DFT results

We ran rev-vdW-DF2 on the band of the O-H stretch of hydrogen-bonded OH bonded to Hf and Si (one mode per cell) at the reacting site after the step O-SiMe3* + HfCl4 → O-HfCl3* + SiMe3Cl (earlier: SiMe3(NMe2) binds at O-H and loses NMe2 as HNMe2) on SiO₂(101) (α-cristobalite, 4.9 single silanols/nm²) (1.6 nm² surface cell) (remark: not checked against measurements; the product may have lower forms) and found that its infrared intensity per cell for polarization perpendicular to the surface is 0.4 km/mol.